Crystal, Space group, Method, Result
AsC₂Ta₃, P6₃/mmc, DFT (r2SCAN), resistivity times mean free path along worst axis 15.9 ×10⁻¹⁶ Ω m²
Br₂Hg₂Sn, R-3m, r²SCAN+rVV10 shifted to the HSE06 gap, refractive index at long wavelengths 2.70; electronic permittivity 7.29; refractive index at 589 nm 3.28; birefringence at long wavelengths 0.139; birefringence at 589 nm 0.194; onset of direct absorption at 1 per μm 1.50 eV